Simulation summary

Q: What does rev-vdW-DF2 give for Si3H8 adsorbed on Si-terminated Mo3Si(110) precovered with 3.7 PF3 per nm² (1.35 nm² cell) (remark: the layer rearranges into a higher form than its reference, and a lower one may exist)?
A: The shortest Si-Mo distance (adsorbate Si, surface Mo) is 2.63 Å, the shortest H-Mo distance (adsorbate H, surface Mo) is 1.81 Å, the shortest bond from adsorbate Si to surface Si is 2.73 Å, the d_max(Si-H) within the adsorbate is 1.73 Å and the d_max(Si-Si) within the adsorbate is 2.38 Å.